compound  space group  case  theory  remark  result
hydroxylated (111) surface of bixbyite-type In$_{2}$O$_{3}$ with a bridging OH coverage of 3.4 nm⁻²  -  surface O atom (bonded to 3 In, and to Al of the adsorbate; 0.4 Å below the adsorbate-free surface's top heavy atom) beside the adsorbed product of the step O-H* + AlCl3 → O-AlCl2* + HCl, adsorbed at an areal density of 0.56/nm²  r2SCAN ΔSCF on r2SCAN+rVV10 geometries  its lab check passed, but had no case like this; the product may have lower forms  core-level O 1s binding energy (from the vacuum level of the adsorbate-free surface, calibrated to one measured line) 534.59 eV; core-level O 1s binding-energy shift (relative to the substrate's own line) 0.72 eV; initial-state part of the O 1s shift (relative to the substrate's own line) 0.20 eV; final-state (screening) part of the O 1s shift (relative to the substrate's own line) 0.52 eV
cubic indium phosphide  F$\bar{4}$3m  complex formed by a Mg-for-In substitution and a P-on-In antisite, charge +1, Cs symmetry, local vibrational mode: the highest of 12 found about its light atoms  DFT-r2SCAN  further local modes may be missing  share of the mode's kinetic energy (on the defect's P) 0.61; share of the mode's kinetic energy (on a P 2.23 Å from the defect's P) 0.24; share of the mode's kinetic energy (on a P 2.27 Å from the defect's P, the highest in share of 3 such) 0.05; share of the mode's kinetic energy (on a P 2.27 Å from the defect's P, the 2nd highest in share of 3 such) 0.03; share of the mode's kinetic energy (on a P 2.27 Å from the defect's P, the 3rd highest in share of 3 such) 0.03; angle of the motion from a ⟨111⟩ direction (for the defect's P) 12 degrees
N dangling-bond site backed by two Si with F added, close to the Si$_{3}$N$_{4}$/polar-Al$_{0.25}$Ga$_{0.75}$N interfaces  -  Si$_{3}$N$_{4}$/Al$_{0.25}$Ga$_{0.75}$N interface #2 (N-polar, (000$\bar{1}$)), 4.6 Å on the amorphous Si$_{3}$N$_{4}$ side  DFT-r2SCAN  one site in one model; a lower structure may be missing; the passivant doesn't stay bonded at the defect; the defect moves or rebonds away from this site; the same calculation in HSE06 missed its lab check  transition level above valence band of Al0.25Ga0.75N (-1/-2) 2.40 eV
sapphire (alumina)  -  P interstitial  DFT-r2SCAN  the guest may have taken a host atom's site  Bader charge of the P atom (defect charge -3) -2.30 e
amorphous-phase Ga$_{2}$O$_{3}$  -  O atom (bonded to 3 Ga; 3.68 Å from the defect) at interstitial H (charge -1; as a hydroxyl; nearest metals Ga at 2.5 Å, Ga at 2.6 Å, Ga at 2.9 Å, Ga at 3.2 Å and Ga at 3.2 Å)  DFT-r2SCAN  such values missed their lab check; a learned potential made the glass; it may ionize in a larger cell; metals trap two of the electrons  quadrupole coupling C_Q of ¹⁷O 6.39 MHz; field-gradient asymmetry η 0.04
InSb (space group F-43m) doped with 4.5×10²⁰ cm⁻³ Hg occupying 3.12% of the In sublattice  -  periodically repeated neutral impurity, at the pure host's r2SCAN+rVV10 lattice constants, SOC not included  LAK on r2SCAN geometries  the same calculation in HSE06 missed its lab check  rise of the absorption edge (undoped host with as many holes in rigid bands) 0.399 eV; optical effective mass (undoped host with as many holes in rigid bands) 0.380 m_e; unscreened plasma energy (undoped host with as many holes in rigid bands) 1.28 eV
Si dangling bond (backed by two Si and one O) with added H near the interface of SiO2 on Si(001) under 1.5% biaxial tension  -  0.8 Å deep in Si, measured from interface 2  DFT-HSE06  one site in one model; shallow levels aren't counted; a lower structure may be missing  stable charge across the gap of Si 0.00 e
sphalerite zinc telluride  -  P-for-Zn substitution, net charge +1 per defect, number density 1 x 10^20/cm^3, scattering by free charge carriers excluded  PBEsol (partly with r2SCAN force constants) + T-matrix and Boltzmann transport  the same calculation in r2SCAN missed its lab check on dopants that give free carriers; the defect's scattering is probably a little low; from a small supercell, whose images affect the defect strongly  lattice thermal conductivity at 300 K (with only the defect's force-constant change) 7.59 W/(m K)
amorphous In-Zn mixed oxide with a molar In-to-Zn ratio of 1:5  -  Zn atom (bonded to 4 O; 3.04 Å from the defect) at interstitial H (charge -1; as H on metal; nearest metals In at 1.8 Å, Zn at 1.8 Å, Zn at 2.8 Å, Zn at 2.9 Å and Zn at 3.0 Å)  DFT-r2SCAN  not checked against measurements; a learned potential made the glass; usually not the lowest form at this charge; without the cell's charged background, about 0.2 eV higher per unit of positive charge; with the core hole its sign may differ  initial-state Zn 1s binding-energy shift (relative to its element's mean in the defect-free film) 0.04 eV; initial-state Zn 1s binding-energy shift (relative to the same atom without the defect) 0.00 eV
reaction CoCp2* → Co(cyclo[CCHCHCHCH])(Cp)* + H* on Al/Co-terminated CoAl(110)  -  -  harmonic transition-state theory on optB88-vdW//rev-vdW-DF2  the same calculation in rev-vdW-DF2 missed its lab check on barriers; an adsorbate's ring lies on the surface, and has nearly left its metal  log10 of the backward rate constant in s⁻¹ (300 °C, per site at unit coverages) -3.4
monoclinic ZrO2  P21/c  Ge on Zr's site next to Si on Zr's site, charge -2, C1 symmetry, local vibrational mode: the 2nd highest of 3  DFT-r2SCAN  its lab check passed, but had no case like this; the structure may be metastable in r2SCAN  harmonic wavenumber 906 cm-1; harmonic wavenumber (³⁰Si in place of ²⁸Si at the defect's Si) 897 cm-1
initially clean Ge(100)-p(2×2) (asymmetric dimers) with 4.7 HF/nm² added  -  recoil ejection of H from the surface, H coordinated to 1 Ge of the surface and sitting 0.16 Å below the top atom, one run after a 3.387 eV kick straight out along the normal, lateral cell area 1.28 nm², 0 K  r2SCAN molecular dynamics  -  kinetic energy of the H along the normal (at 2.25 fs) 2.24 eV; kinetic energy of the H along the normal (at 5.37 fs) 0.92 eV; kinetic energy of the H along the normal (at 10.31 fs) 0.38 eV; kinetic energy of the H along the normal (at 16.32 fs) 0.20 eV
amorphous Ga-Zn mixed oxide with a molar Ga-to-Zn ratio of 2:1  -  O atom (neighbours Ga at 1.87 Å (which has 4 O), Zn at 2.02 Å (3 O), Zn at 2.10 Å (4 O), Ga at 2.31 Å (4 O); 2.75 Å from the defect) at an O vacancy holding one H (charge 0; as H on metal; the missing O was bonded to 2 Ga and 1 Zn; nearest metals Zn at 1.7 Å, Ga at 1.8 Å, Ga at 2.2 Å, Zn at 3.8 Å and Zn at 3.8 Å)  DFT-r2SCAN  not checked against measurements; a learned potential made the glass; the structure isn't a minimum in HSE06; it may ionize in a larger cell; this form is never the stable one in HSE06  isotropic ¹⁷O hyperfine coupling -112 MHz; principal ¹⁷O hyperfine value (smallest in size) -104 MHz; principal ¹⁷O hyperfine value (middle in size) -104 MHz; principal ¹⁷O hyperfine value (largest in size) -128 MHz
bare Ir(111)  -  band of the C-C stretch of CH bonded to two C and Co (the lower in wavenumber of 2 such; one mode per cell) at the reacting site after the step CoCp(CO)2 → Co(C5H5)(CO)* + CO*, 1.0 nm² cell  r2SCAN+rVV10  not checked against measurements; the product may have lower forms  infrared intensity (per cell, field normal to the surface) 0.2 km/mol
atomic In on a single ZrS$_{2}$ sheet (1T polytype, isolated adatom)  -  -  transition-state theory on HSE06//r2SCAN+rVV10 with r2SCAN+rVV10's prefactor  the same calculation in r2SCAN+rVV10 missed its lab check on barriers; the program warned about an electronic state; may depend on the cell and k-mesh; only a scale, as the barrier is under 3 kT  rate per path of hopping in the easiest direction (250 °C) 1.3e+11 s⁻¹; rate per path of hopping in the easiest direction (400 °C) 2.2e+11 s⁻¹
OH-terminated m-HfO$_{2}$(001) (7.6 bridging OH nm⁻²)  -  F atom (in C4HF6; bonded to C, and to Hf of the surface) of reacted hexafluorobutadiene (turned into C4HF6 (with H from the slab, on Hf and O)), adsorbed at an areal density of 0.95/nm²  r2SCAN+rVV10  other products may be lower  bond length F-C 1.45 Å; bond length F-Hf (to the surface) 2.45 Å; height above the adsorbate-free surface's top heavy atom 1.0 Å